When Ba4Zr3O10 [I4/mmm] (at 300 K) is calculated with r²SCAN, the third-order anharmonic force in classically sampled thermal configurations as a percent of the harmonic force is 15, the percent of heat-carrying phonon scattering due to four-phonon processes is 21 and the coherence contribution to lattice thermal conductivity in percent is 18. We ran r²SCAN on BaMg₂Si₂O₇ [C2/c] (600 K) and found that its third-order anharmonic force in classically sampled thermal configurations as a percent of the harmonic force is 20, its percent of heat-carrying phonon scattering due to four-phonon processes is 27 and its coherence contribution to lattice thermal conductivity in percent is 65. We ran r²SCAN on NaYSiS₄ [P2₁] (300 K) and found that its third-order anharmonic force in classically sampled thermal configurations as a percent of the harmonic force is 18, its percent of heat-carrying phonon scattering due to four-phonon processes is 21 and its coherence contribution to lattice thermal conductivity in percent is 29. When manganese germanide (Mn₅Ge₂) [Ibam] (600 K) is calculated with r²SCAN, the third-order anharmonic force in classically sampled thermal configurations as a percent of the harmonic force is 26, the percent of heat-carrying phonon scattering due to four-phonon processes is 11 and the coherence contribution to lattice thermal conductivity in percent is 24.